Calculated properties

CoMnTe in F-43m by GGA-PBE -> calculated density 7.97 g/cm3, energy relative to the most stable decomposition products 57 meV atom⁻¹, cohesive energy E_c 3.83 eV per atom, electronic DOS g(E_F) 0.45 per eV per atom